When neutral V$_{\mathrm{Y}}$ (next to 2 Al and 6 Zn) in orthorhombic Y$_4$Zn$_3$Al (space group Pmmm) (32-atom supercell, referenced to the pure elements) is calculated with DFT-PBEsol (remark: doubtful: the cell, or its vacuum, may be too small for this result), the defect formation energy is 1.79 eV.
When a (10$\bar{1}$0) slab of trigonal Pd$_2$AuCuSn$_4$ (space group P$\bar{3}$m1) (slab thickness = 10.7 Å) is calculated with HSEsol, the electron work function is 4.36 eV.
We ran DFT-HSE06 on a (110) slab of tetragonal FeBiO$_4$ (space group I4$_1$md) (slab thickness = 9.7 Å) and found that its CBM depth below vacuum is 5.74 eV.
We ran DFT-HSE06 on a neutral Pt vacancy (next to 12 Pt) in Pt7Al (space group Fm-3m) (32-atom cell, Al-rich) (remark: doubtful: it includes the strain energy of another functional's geometry) and found that its defect formation energy is 0.83 eV.
When orthorhombic ordered Mg$_{0.5}$Zn$_{0.5}$Te (space group Pmn2$_1$) is calculated with DFT-r2SCAN, the mean atomic volume is 31.0 Å3/atom.
When a 2D sheet of monoclinic Mo$_3$S$_5$Te (space group Cm) (2L) is calculated with vdW-DF (remark: doubtful), the CBM depth below vacuum is 3.68 eV.
When Pb substituting for Si (4-fold site) in BaSi4O9 (space group P-6c2) (1 in 8) is calculated with rev-vdW-DF2 (remark: doubtful: it includes the strain energy of another functional's geometry), the substitutional energy is 7.50 eV.
We ran DFT-HSE06 on monoclinic ordered In$_{0.875}$Ga$_{0.125}$As$_{0.875}$Sb$_{0.125}$ (space group Cm) and found that its calculated largest gap near E$_F$ is 0.360 eV and its calculated energy separation between the highest filled and lowest empty states is 0.360 eV.
When a (010) slab of orthorhombic Mg$_2$ZrIr$_3$ (space group Cmmm) (slab thickness = 6.7 Å) is calculated with DFT-HSE06, the electron work function is 4.51 eV.
We ran HISS on the (001) surface of AgCu (space group P4/nmm) (14.0 Å film) and found that its average DOS within approximately ±0.2 eV of the Fermi level is 0.223 states/eV per atom.
When a film with its surfaces parallel to the (110) planes of Sc$_2$CuS (with a thickness of about 10 Å, orientation given in the ordered crystal's own axes) is calculated with DFT-r2SCAN, the average DOS within approximately ±0.2 eV of the Fermi level is 0.675 states/eV per atom.
We ran vdW-DF3-opt2 on orthorhombic AuHS (space group Aem2) and found that its calculated minimum direct energy gap is 1.888 eV.
We ran DFT-r2SCAN on a neutral Co-on-Zr antisite (13-fold site) in Zr4Co7Ge3Si3 (space group R3m) (34-atom cell) and found that its average DOS within approximately ±0.4 eV of the Fermi level is 0.376 states/eV per atom, its degree of spin polarisation around E$_F$ is -8.97 %, its net spin magnetic moment per cell is 2.914 Bohr magnetons and its highest spin moment of any atom is 1.799 Bohr magnetons.
We ran DFT-PBEsol on trigonal Sc$_3$Pd$_2$Al$_3$Si (space group P31m) and found that its average DOS within approximately ±0.4 eV of the Fermi level is 0.488 states/eV per atom.
When the (101) surface of Ti4FeNi (space group P4/mmm) (11.3 Å film) is calculated with DFT-r2SCAN, the average nearest-neighbor distance is 2.461 angstrom, the geometric slab thickness excluding atomic radii is 10.60 angstrom and the shortest interatomic distance d$_{min}$ is 2.228 angstrom.
We ran DFT-r2SCAN on the (11-20) surface of InAl2B2As5 (space group R3m) (5.7 Å film) and found that its IP is 4.63 eV.